First-principles data

| compound | space group | system | functional | remark | result |
|---|---|---|---|---|---|
| 4H-silicon carbide | - | (N_i–S_C) defect complex, 4H polytype, charge -1, on the C site with 4 Si at 1.88 to 1.90 Å, atom: N with 4 Si at 1.76 to 1.82 Å, part of the defect | r²SCAN ΔSCF | such values missed their lab check | core-level N 1s binding-energy shift (relative to N on C's site at charge +1) -4.96 eV; initial-state part of the N 1s shift (relative to N on C's site at charge +1) -5.20 eV; final-state (screening) part of the N 1s shift (relative to N on C's site at charge +1) 0.24 eV |
| adsorbate-free anatase TiO2(101) | - | ordered monolayer of the thiol C11H25NS (R-SH → RS* + H*, R = 11-aminoundecyl, H* on a surface anion), 3.45 molecules/nm², 2 per cell | rev-vdW-DF2 | this kind of calculation missed its lab check; such changes were mostly too negative; protons moved, so the layer isn't quite the equation's product | change in work function on coating (the step in the vacuum level, with no band bending) -0.56 eV |
| intermetallic Mo3Al | Pm-3n | silver diffusion by exchange with a vacancy, substitutional on the Mo site, paired with V_Mo | PBEsol on r²SCAN geometries | the same calculation in r2SCAN missed its lab check; an upper bound | activation energy of diffusion at a fixed vacancy concentration 2.34 eV |
| Ni2Si | Pnma | La migration by the vacancy mechanism, on Ni's site, paired with a vacancy of Ni, axes b < a < c | RPBE on r²SCAN geometries | the same calculation in r2SCAN missed its lab check; the whole cell distorts, so it may depend on the cell's size | activation energy of diffusion at a fixed vacancy concentration 0.62 eV |
| amorphous Ga-Zn oxide (Ga:Zn = 1:1) | - | Zn atom (bonded to 4 O; 3.58 Å from the defect) at interstitial H (charge -1; as a hydroxyl; nearest metals Ga at 2.5 Å, Zn at 2.6 Å, Zn at 2.8 Å, Zn at 2.8 Å and Ga at 3.1 Å) | r2SCAN meta-GGA | not checked against measurements; a learned potential made the glass; metals trap two of the electrons; includes a lasting rearrangement of the glass; without the cell's charged background, about 0.2 eV higher per unit of positive charge; with the core hole its sign may differ | initial-state Zn 1s binding-energy shift (relative to its element's mean in the defect-free film) -0.37 eV; initial-state Zn 1s binding-energy shift (relative to the same atom without the defect) 0.02 eV |
| bare monoclinic HfO2(-111) | - | etch step Cl2(g) → Cl (on 1 Hf and 1 O) + Cl (on 1 Hf), with the surface's Hf-O parted (Cl2 breaking its Cl-Cl bond), 1.31 nm² cell | r²SCAN+rVV10 | not checked against measurements | adsorption energy before reaction (negative if bound) -0.76 eV; reaction energy (from the separated reactants to the product) -1.04 eV |
| α-quartz germanium dioxide | P3121 | (N_O–N_O) defect complex, charge +1, spin 1/2, about C1 symmetry, nucleus: Ge with 3 O at 1.72 to 1.75 Å and 1 N at 1.96 Å, 3.04 Å from the atom with the most spin | DD-PBE0 on HSE06 geometries | - | quadrupole coupling eQVzz/h of ⁷³Ge -32.2 MHz; net spin on the atom (in its Voronoi cell) 0.008 electrons |
| the gas-phase protolysis BCl2CH3 + HCl → BCl3 + CH4 | - | - | PBE0-D3(BJ)//ωB97X-D3(BJ) | - | reaction enthalpy at 298 K -60.3 kJ/mol |
| a-InGaZnO (In:Ga:Zn = 1:3:6) | - | O atom (bonded to 1 In and 3 Zn; 3.41 Å from the defect) at interstitial H (charge +1; as a hydroxyl; nearest metals Zn at 2.4 Å, Zn at 2.4 Å, Zn at 2.5 Å, In at 2.8 Å and Ga at 2.8 Å) | r2SCAN meta-GGA | not checked against measurements; a learned potential made the glass; includes a lasting rearrangement of the glass; without the cell's charged background, about 0.2 eV higher per unit of positive charge; with the core hole its sign may differ | initial-state O 1s binding-energy shift (relative to its element's mean in the defect-free film) -0.24 eV; initial-state O 1s binding-energy shift (relative to the same atom without the defect) 0.00 eV |
| beta-Ga2O3 | C2/m | Ca on Ga's site next to interstitial H, on the Ga site with 6 O neighbours at a mean 2.00 Å, net spin 1 μB at charge +1 and 0 μB at charge 0 | HISS | this method missed its lab check | transition level above valence band (+1/0) 1.10 eV; transition level below conduction band (+1/0) 4.30 eV |
| indium aluminum phosphide InAl3P4 | P-43m | Au_In, atomically ordered alloy | DD-RSH-CAM | - | emission width at 300 K (hole capture at charge -2) 0.27 eV |
| one V atom on free-standing monolayer 1H-MoS2 with Re in place of one Mo | - | at its deepest site | r²SCAN+rVV10 | a lower state that displaces an atom of the sheet isn't counted | Hirshfeld moment of V 0.00 μB; net spin moment 0.0 μB |